Compound & Space group & Method & Result & measured \\
\hline
rock salt LaSb & - & DFT-PBEsol & Poisson's ratio from the Hill-averaged bulk and shear moduli 0.269; polycrystalline longitudinal sound velocity 3.929 km/s; aggregate shear-wave velocity V_S 2.209 km/s; Debye temperature from elastic constants 226.9 K & Debye temperature = 211 K \\
N3Ti2Zr & No. 139 & SOGGA & formation enthalpy -1.89 eV per atom & - \\